## rhombohedral OsKO3F3 (space group R3, rhombohedral)
r2SCAN+rVV10 results
formation energy: -1.87 eV/atom

## orthorhombic BiLuO2Se (space group Cmcm, orthorhombic)
HSE06+D3 results
formation energy: -2.11 eV/atom

## CaKF3 fluoroperovskite (space group Pm-3m, cubic)
vdW-DF-cx results
formation energy: -3.53 eV/atom

## R-phase FeBiO3
r2SCAN+U results
formation energy: -1.53 eV/atom

## tetragonal FeAgLi2O4 (space group I-4m2, tetragonal)
r2SCAN+U results
formation energy: -1.39 eV/atom

## Cs2Se (space group Fdd2)
r2SCAN+rVV10 results
formation energy: -1.24 eV/atom

## orthorhombic Ba2Sb (space group Pnma, orthorhombic)
r2SCAN+rVV10 results
formation energy: -1.10 eV/atom

## trigonal W2Tl3NaO8 (space group P-3m1, trigonal)
r²SCAN results
formation energy: -1.91 eV/atom

## tetragonal Sn2GeO6 (space group P4_2/mnm, tetragonal)
r²SCAN results
formation energy: -1.82 eV/atom

## honeycomb-ordered Ni2Na3SbO6
r²SCAN results
formation energy: -1.65 eV/atom

## Zr2CH (space group Fd-3m)
GGA-PBE results
formation energy: -0.69 eV/atom

## monoclinic AlBaLiSb2 (space group P2/m, monoclinic)
GGA-PBE results
formation energy: -0.68 eV/atom